| Compound | Case | Method | Remark | Result |
|---|---|---|---|---|
| the reaction COOH* → CO2* + H* on Co(0001) | - | RPBE//rev-vdW-DF2 | - | energy barrier for the surface reaction from the adsorbed initial state 0.99 eV |
| amorphous HfO$_{2}$ with 6.7 OH per 100 Å² of surface | reaction [C4H9S]* + HfI4 → I* + [C4H9S]HfI3 at a full inhibitor layer of butanethiol (bound by BuSH + OH* → C4H9S* + H2O; 3.3 per nm²), less one molecule per cell,, at a gas pressure of 10 Pa, in a 1.19 nm² simulation cell | transition-state theory on HSE06-D3(BJ)//r2SCAN+rVV10 | not checked against measurements; from a constrained structure, not a true saddle; one patch of a glass that a learned potential made; with estimated vibrations | base-10 logarithm of the unimolecular rate constant from the adsorbed state in s⁻¹ at 250 °C 11.8 |
| amorphous Si$_{3}$N$_{4}$ with areal densities of 4.3 × 10¹⁴ NH$_{2}$/cm² and 4.3 × 10¹⁴ NH/cm² | surface N atom (bonded to 2 H and Si, and to W of the adsorbate; level with the adsorbate-free surface's top heavy atom) beside intact adsorbed WF6, adsorbate coverage of 0.86 per nm² | r2SCAN+rVV10 | one small patch, and a learned potential made the glass; the surface is metastable, as it has a lower form; partly dissociated, with a bond stretched by over 18% | shortest N–H bond length 1.01 angstrom; largest bond length d(N–H) 1.02 angstrom; N-Si bond distance 1.77 angstrom; substrate–adsorbate bond distance d(N–W) 2.31 angstrom |
| amorphous InGaZnO4 | O atom (bonded to 1 In, 2 Ga and 1 Zn at 1.88 to 2.19 Å), defect-free, quenched sample 6 | LAK on r2SCAN geometries | such values missed their lab check; a learned potential made the glass | ¹⁷O quadrupolar coupling constant C_Q -2.16 MHz |